DFT results

crystal, symmetry, case, method, e²Qq/h (¹⁴N) [MHz], site spin magnetisation (Voronoi-cell integration) [electrons]
β-Si3N4, -, "interstitial Ti atom (Ti_i), charge +1, spin 3/2, about S6 symmetry, nucleus: N with 3 Si at 1.73 to 1.74 Å, 3.28 Å from the atom with the most spin, mean of 6 alike", r²SCAN on HSE06 geometries, -2.26, 0.028
wurtzite AlN, P63mc, "interstitial H next to interstitial N, charge +1, spin 1/2, about C1 symmetry, nucleus: N with 1 H at 1.03 Å, 1 N at 1.34 Å and 2 Al at 1.90 to 1.93 Å, part of the defect, 1.34 Å from the atom with the most spin", r²SCAN on HSE06 geometries, 3.50, 0.169
wurtzite GaN, -, "Ga-on-N antisite (Ga_N), charge 0, spin 1, about C3v symmetry, nucleus: N with 4 Ga at 1.91 to 1.96 Å, 3.28 Å from the atom with the most spin, mean of 3 alike", r²SCAN on HSE06 geometries, -0.92, 0.015